[r2SCAN meta-GGA] CsAu2As in #227: ρ_calc = 5.90 g/cm³, cohesive energy of the solid = 2.94 eV per atom
[r2SCAN meta-GGA] Re6CoB2 in #60: net magnetic moment μ = 0.00 μB per atom
[r2SCAN meta-GGA] LiScTl in #194: ΔHf = -0.33 eV per atom
[r2SCAN+U] FeVF4 in Cmmm: highest magnetic moment on any atom = 3.46 μB, saturation magnetization = 0.16 T, lowest energy among non-FM spin configurations, referenced to FM = -20 meV per magnetic atom
[r2SCAN+rVV10] KOH·2H2O in #25: ΔHf = -1.22 eV per atom [observed: KOH(H2O)2 (phase not stated): formation enthalpy = -251.2 kcal/mol (298.15 K)]
[r2SCAN meta-GGA] Li5NCl2 in Immm: optical dielectric constant calculated with r2SCAN = 3.19
[r2SCAN meta-GGA] Gd2Pb in #194: net magnetic moment μ = 5.33 μB per atom
[r2SCAN+rVV10] α-cesium chloride in #221: centroid of the occupied Cs p-projected density of states = -6.20 eV, Cl p-band minimum minus Cs p-band maximum = 4.86 eV
[r2SCAN+U+rVV10] TiVO3 in #161: ΔHf = -2.90 eV per atom
[G0W0@HSE06] rock-salt quicklime, start: HSE06: minimum direct G0W0 band gap (HSE06 starting point) = 7.34 eV, excess of the smallest direct quasiparticle bandgap over the fundamental one in one-shot GW from HSE06 = 0.46 eV [observed: smallest direct gap = 6.88 eV (NaCl structure, 2 K, at X)]
[a learned potential, quasi-harmonic to first order, on a structure that the potential relaxed and DFT didn't] CuScW2O8 in P-1: direction-averaged linear CTE at 300 K (MLIP) = 2.3 ppm/K, MLIP-predicted mean CLTE, 300 K to 1000 K = 3.3 ppm/K, thermodynamic Grüneisen parameter at 300 K computed with a machine-learned interatomic potential = 0.29, (∂P/∂T)_V at 300 K from a machine-learned interatomic potential = 0.75 MPa/K
[DFT (PBE)] epsilon-FeSi-type nickel monosilicide: ρ_calc = 6.25 g/cm³, E_hull (compound itself excluded from the hull) = 101 meV/atom, cohesive energy of the solid = 5.06 eV per atom, total DOS at the Fermi energy = 0.33 per eV per atom [observed: NiSi (B31 (MnP type), Pnma): density = 5.86 g/cm³]